DFT results

DFT (r2SCAN) run on amorphous Ge20Se41Te39 (remark: a learned potential made the glass) finished: ε_s = 13.8
r²SCAN+rVV10 run on amorphous Ge29As21Te42Se8 (remark: a learned potential made the glass) finished: dens. = 5.140 g/cm³, modulus of elasticity = 22.2 GPa, mean number of nearest neighbours = 2.82, average bond distance = 2.582 Å, per-atom formation energy = 0.0392 eV atom⁻¹
r²SCAN with HSE06's shift run on glassy Te-Ag-Sn (15 at.% Ag and 10 at.% Sn, balance Te) (remark: a learned potential made the glass) finished: n at 1550 nm = 5.268
r²SCAN with HSE06's shift run on glassy Te-Se-P (26 at.% Se and 10 at.% P, balance Te) (remark: a learned potential made the glass) finished: n at 1550 nm = 4.222
r²SCAN with HSE06's shift run on glassy lead barium bismuth tellurium oxide (Pb0.5Ba0.2Bi0.1Te0.2O1.25) (remark: a learned potential made the glass) finished: theoretical Tauc band gap = 2.91 eV, n at 633 nm = 2.191
DFT (r2SCAN) run on melt-quenched amorphous Co-Fe-Ta (22 at.% Fe and 20 at.% Ta, balance Co) (remark: a learned potential made the glass) finished: dens. = 11.00 g/cm³, mean number of nearest neighbours = 12.6, average bond distance = 2.617 Å, per-atom formation energy = 0.0555 eV atom⁻¹
r²SCAN+rVV10 run on glassy Se-Te-Ge (47 at.% Te and 5 at.% Ge, balance Se) (remark: a learned potential made the glass) finished: dens. = 5.043 g/cm³, modulus of elasticity = 16.4 GPa, mean number of nearest neighbours = 2.24, average bond distance = 2.590 Å, per-atom formation energy = 0.0635 eV atom⁻¹
r²SCAN with HSE06's shift run on glassy S-Ge-Sb (43 at.% Ge and 7 at.% Sb, balance S) (remark: a learned potential made the glass; this method failed a lab check: Tauc gap, between like materials) finished: theoretical Tauc band gap = 0.974 eV
r²SCAN+rVV10 run on glassy Te-S-As (37 at.% S and 5 at.% As, balance Te) (remark: a learned potential made the glass) finished: dens. = 4.634 g/cm³, modulus of elasticity = 16.3 GPa, mean number of nearest neighbours = 2.22, average bond distance = 2.559 Å, per-atom formation energy = 0.117 eV atom⁻¹
r²SCAN with HSE06's shift run on amorphous Hf55Al45 oxynitride with 50% N (remark: a learned potential made the glass) finished: theoretical Tauc band gap = 3.73 eV, n at 633 nm = 2.247
r²SCAN with HSE06's shift run on glassy Te-Sb-Si (32 at.% Sb and 7 at.% Si, balance Te) (remark: a learned potential made the glass) finished: n at 1550 nm = 4.475
r²SCAN with HSE06's shift run on glassy silicon boron phosphorus oxide (Si0.5B0.38P0.12O1.87) (remark: a learned potential made the glass) finished: theoretical Tauc band gap = 8.14 eV, n at 633 nm = 1.465
r²SCAN+rVV10 run on glassy Se-Te-Si (22 at.% Te and 6 at.% Si, balance Se) (remark: a learned potential made the glass) finished: dens. = 4.487 g/cm³, modulus of elasticity = 14.9 GPa, mean number of nearest neighbours = 2.17, average bond distance = 2.449 Å, per-atom formation energy = 0.0112 eV atom⁻¹
DFT (r2SCAN) run on melt-quenched amorphous Co-Ni-B-Ge (15 at.% Ni, 14 at.% B and 7 at.% Ge, balance Co) (remark: a learned potential made the glass) finished: dens. = 8.493 g/cm³, mean number of nearest neighbours = 12.0, average bond distance = 2.436 Å, per-atom formation energy = 0.0458 eV atom⁻¹
r²SCAN with HSE06's shift run on amorphous Hf87Zr13 oxide (remark: a learned potential made the glass) finished: theoretical Tauc band gap = 5.29 eV, n at 633 nm = 2.108
a learned potential run on amorphous Ge18Si6Se76 finished: dens. = 3.737 g/cm³, atomic number density ρ_0 = 30.10 atoms/nm³, mean number of nearest neighbours per atom = 2.483